First-principles data

formula & space group & theory & polycrystalline shear wave velocity [km/s] & elastic-constant Debye temperature T_D [K] \\
\hline
YIn₂ScN₄ & Pm & GGA-PBEsol & 2.703 & 362.4 \\
PdPt₂In₃ & P3̄m1 & PET-OMAD-S (machine-learned potential) & 1.407 & 183.2 \\
Mg₂HfZrN₄ & P2/m & GGA-PBEsol & 4.415 & 648.9 \\
HfV₃Ru₄ & P4/mmm & GGA-PBEsol & 2.683 & 372.5 \\
MnCo₅Ni₂ & I4/mmm & GGA-PBEsol & 3.505 & 530.3 \\
Mg₂Zn₃CdSe₄Te₂ & P1 & r2SCAN meta-GGA & 2.081 & 231.7 \\
K₄IBrCl₂F₄ & Amm2 & SevenNet-0 (machine-learned potential) & 1.184 & 135.6 \\
Zn₇Se₂S₄Te & Cm & Stillinger-Weber (force field) & 2.733 & 324.8 \\
Sr₃SnSe₄ & Pm3̄m & DFT-LDA & 2.374 & 258.1 \\
Al₄AsSb₃ & Pmm2 & PET-MAD-S 1.6 (machine-learned potential) & 2.718 & 297.1 \\
Sr₂Sc₃InO₈ & Cm & GGA-PBEsol & 3.835 & 546.7 \\
MgSc₃FeCo & I4/mmm & GGA-PBEsol & 3.136 & 401.9 \\